DFT results

Q: What does r²SCAN give for low-density amorphous InGaZnO₄ (5.24 g/cm³) containing one interstitial O₂ molecule (at a site beside a void where it rests at charge 0 as a triplet O2 molecule, with O bonded to no metal, and O bonded to no metal) (remark: a learned potential made the glass; not checked against measurements, and a related check on crystals missed; one site in one model; includes a lasting rearrangement of the glass; in a larger cell the conduction band may take its electrons)?
A: The correlation energy U is 0.40 eV.

Task: estimate the optB88-vdW//r2SCAN+rVV10 result for the reaction OH* + EtOH → OEt* + H2O (EtOH = ethanol) on amorphous SiO₂ with 4.1 OH/nm² (1.45 nm² cell) (remark: not checked against measurements; one patch of a glass that a learned potential made; the gaseous product is hardly bound there; the slab has a lower form).
Answer: energy of the adsorbed products relative to the separated reactants -0.25 eV